Computed values

## a-In-Ga-O (cation ratio In:Ga = 2:1), In atom (bonded to 5 O; to 6 O without the defect; 3.65 Å from the defect) at an O vacancy holding one H (charge +1; as H on metal; the missing O was bonded to 2 In and 2 Ga; nearest metals Ga at 1.8 Å, Ga at 2.6 Å, In at 2.7 Å, Ga at 3.5 Å and Ga at 3.5 Å)
LAK on r2SCAN geometries results
remark: such values missed their lab check, which had only other elements; a learned potential made the glass; includes a lasting rearrangement of the glass
C_Q (e²qQ/h) of ¹¹⁵In: -272 MHz